Calculated properties

According to optB88-vdW//rev-vdW-DF2, Rh(Me-amd)(CO) adsorbed on Rh(111) (Me-amd: N,N'-dimethylacetamidinate) (remark: the same calculation in rev-vdW-DF2 missed its lab check) has a formation energy with Rh(s), CH4(g), NH3(g), H2O(g) and H2(g) as reference species of 4.26 eV.

According to optB88-vdW//rev-vdW-DF2, the CH3CH(CH)NC(CH3)NCH(CH)CH3 adsorbate on Co(0001) (remark: the same calculation in rev-vdW-DF2 missed its lab check) has a formation energy relative to CH4(g), NH3(g) and H2(g) of 7.08 eV.

According to rev-vdW-DF2, the BH2 adsorbate on Ir(211) (remark: this method missed its lab check; some starts fell apart, so it may be short-lived) has a formation energy with BH3(g) and H2(g) as reference states of -2.45 eV.

At the optB88-vdW//rev-vdW-DF2 level, the BH2 adsorbate on Ru(0001) (remark: the same calculation in rev-vdW-DF2 missed its lab check) shows a formation energy with BH3(g) and H2(g) as reference states of -2.09 eV.